DFT results

crystal  symmetry  functional  remark  E_mix (ref. RbSnInCl₆ and RbSnInBr₆, both P312) [meV/atom]
monoclinic RbSnInBr₄Cl₂  C2, monoclinic  HSE06 hybrid DFT  doubtful: the cell and its end members may not have kept one structure  0.400